Simulation summary

The 193Ir Mössbauer spectrum of LiNiIrF6 (P42nm) was studied in DFT (r2SCAN), where its Ir Mössbauer isomer shift with respect to iridium metal equals -3.11 mm/s. The 193Ir Mössbauer spectrum of La3Rh2IrSn3 (P-62m) was studied in DFT (r2SCAN), where its Ir Mössbauer isomer shift with respect to iridium metal equals -0.04 mm/s. Within DFT (r2SCAN), the 193Ir Mössbauer spectrum of Zr2IrPt5 (Pbam) is found to have an Ir Mössbauer isomer shift with respect to iridium metal of -0.10 mm/s. Within DFT (r2SCAN), the 193Ir Mössbauer parameters of Mg₅IrPd₄ (P4/mmm, No. 123) is found to have an Ir Mössbauer isomer shift with respect to iridium metal of -0.39 mm/s. Within DFT (r2SCAN), the 193Ir Mössbauer spectrum of Sr3Ir2Ge3 (Cmcm) is found to have an Ir Mössbauer isomer shift with respect to iridium metal of 0.66 mm/s. Within DFT (r2SCAN), the 193Ir Mössbauer parameters of TiTaIrPt (I4̄m2, No. 119) is found to have an Ir Mössbauer isomer shift with respect to iridium metal of 0.99 mm/s. The 193Ir Mössbauer spectrum of ZrTiCo2Ir2Zn2 (P-4m2) was studied in DFT (r2SCAN), where its Ir Mössbauer isomer shift with respect to iridium metal equals 0.92 mm/s. The 193Ir Mössbauer spectrum of VMoIrPt (Pmmm) was studied in DFT (r2SCAN), where its Ir Mössbauer isomer shift with respect to iridium metal equals 0.99 mm/s. Within DFT (r2SCAN), the 193Ir Mössbauer spectrum of Sc8Ni2Ir (C2/m) is found to have an Ir Mössbauer isomer shift with respect to iridium metal of 2.39 mm/s. The 193Ir Mössbauer parameters of RhIrGa₂ (Fm3̄m, No. 225) was studied in DFT (r2SCAN), where its Ir Mössbauer isomer shift with respect to iridium metal equals -1.10 mm/s and its Ir Mössbauer ΔE_Q equals 0.00 mm/s. The 193Ir Mössbauer parameters of Zr₃Ni₂IrAl₃ (P6̄2m, No. 189) was studied in DFT (r2SCAN), where its Ir Mössbauer isomer shift with respect to iridium metal equals 1.58 mm/s. The 193Ir Mössbauer spectrum of IrSI (Pmmn) was studied in r²SCAN+rVV10, where its Ir Mössbauer isomer shift with respect to iridium metal equals -0.64 mm/s. The 193Ir Mössbauer parameters of CuIrS₂ (C2/m, No. 12) was studied in DFT (r2SCAN), where its Ir Mössbauer isomer shift with respect to iridium metal equals -0.69 mm/s. Within DFT (r2SCAN), the 193Ir Mössbauer spectrum of Ta6Nb5Ir (Immm) is found to have an Ir Mössbauer isomer shift with respect to iridium metal of 1.15 mm/s. The 193Ir Mössbauer spectrum of Sc6IrSn2 (P-62m) was studied in DFT (r2SCAN), where its Ir Mössbauer isomer shift with respect to iridium metal equals 2.52 mm/s. Within DFT (r2SCAN), the 193Ir Mössbauer parameters of Cs₂KIrF₆ (Fm3̄m, No. 225) is found to have an Ir Mössbauer isomer shift with respect to iridium metal of -3.06 mm/s and an Ir Mössbauer ΔE_Q of 0.00 mm/s.